Crystal & Space group & System & Method & Remark & Result \\
\hline
rhombohedral barium titanate & - & ε = -1.5% along [0001], all other strain components zero & rigid-ion Morse (force field) & doubtful & elastic strain energy 3.112 meV per atom; uniaxial stress (tension positive) -5.250 GPa \\
Fe2CoNi & P2/m, No. 10 & uniaxial [010] strain of -2% & PET-OMat-S (machine-learned potential) & - & elastic strain energy 1.530 meV per atom; uniaxial stress (tension positive) -1.871 GPa \\
TaTi2C2Si & P3m1, No. 156 & +3% [1-100]/[11-20] shear strain & MACE-MPA-0 (machine-learned potential) & - & elastic strain energy 4.688 meV per atom; τ 4.075 GPa \\
CoNi3Si8 & C2/m, No. 12 & (010) biaxial strain, ε = -0.75% & MACE-MPA-0 (machine-learned potential) & - & elastic strain energy 1.295 meV per atom; ⟨σ∥⟩ (tension positive) -2.121 GPa \\
Ti3VO8 & Cmmm, No. 65 & (001) biaxial strain, ε = +2.4% & MACE-MPA-0 (machine-learned potential) & - & elastic strain energy 10.49 meV per atom; ⟨σ∥⟩ (tension positive) 6.468 GPa \\
bismuth telluride & - & freestanding sheet, under an in-plane biaxial strain of -0.5% & PBEsol & - & elastic strain energy 0.366 meV per atom; avg. in-plane σ2D (tension > 0) -0.351 N/m \\
La2CoO4 & I4/mmm, No. 139 & +2% biaxial strain in (001), no Poisson relaxation & SevenNet-l3i5 (machine-learned potential) & - & elastic strain energy 8.751 meV per atom; ⟨σ∥⟩ (tension positive) 4.913 GPa \\
lithium zinc antimonide & P4/nmm, No. 129 & (100) biaxial strain, ε = +1% & PBE & - & elastic strain energy 0.421 meV per atom \\